Calculated properties

Formula & Theory & Remark & Thermochemical threshold at 0 K [eV] \\
\hline
gas-phase ion-pair formation e⁻ + Nb(NEt2)3 → Nb(NEt2)2⁻ + NEt2⁺ (rearranged) + e⁻ & r²SCAN-D4//ωB97X-D3(BJ) & not checked against measurements & 8.16 \\
gas-phase TiF⁺ production via e⁻ + TiF(OH) → TiF⁺ + OH + 2e⁻ & ωB97M-V//ωB97X-D3(BJ) & not checked against measurements; unsure, as CCSD(T) disagrees & 12.02 \\